Q: What does PET-OMAD-S (machine-learned potential) give for YSc4InN6 (Cm)?
A: The lowest Γ-point phonon frequency excluding acoustic modes (imaginary reported as negative) is 112.7 cm⁻¹.

Q: What does GGA-PBE give for MoSiC2 (P3m1, trigonal) (ε_biax = +0.8% in the (0001) plane)?
A: The lowest Γ-point phonon frequency excluding acoustic modes (imaginary reported as negative) is 159.5 cm⁻¹.

Task: estimate the GGA-PBE result for ordered Ge0.5Si0.5O2 (P-421m, tetragonal).
Answer: lowest Γ-point phonon frequency excluding acoustic modes (imaginary reported as negative) 189.7 cm⁻¹, average high-frequency dielectric constant 3.945, n∞ (orientational average) 1.986 and optical anisotropy Δn (ne − no) 0.070

Q: What does GGA-PBEsol give for Cd3MgS2Se2 (P3m1, trigonal)?
A: The lowest Γ-point phonon frequency excluding acoustic modes (imaginary reported as negative) is 30.40 cm⁻¹.

Task: estimate the optB88-vdW result for HfWSe4 (P-6m2, hexagonal).
Answer: lowest Γ-point phonon frequency excluding acoustic modes (imaginary reported as negative) 17.74 cm⁻¹

Q: What does r²SCAN give for AlGa2AsSb2 (P3m1, trigonal)?
A: The lowest Γ-point phonon frequency excluding acoustic modes (imaginary reported as negative) is 45.94 cm⁻¹.

Q: What does GGA-PBEsol give for In2Sc2BN5 (Cm, monoclinic)?
A: The lowest Γ-point phonon frequency excluding acoustic modes (imaginary reported as negative) is -313.9 cm⁻¹.

Q: What does rigid-ion Morse (force field) give for ZrSr4O6 (R-3c, rhombohedral)?
A: The lowest Γ-point phonon frequency excluding acoustic modes (imaginary reported as negative) is 54.99 cm⁻¹.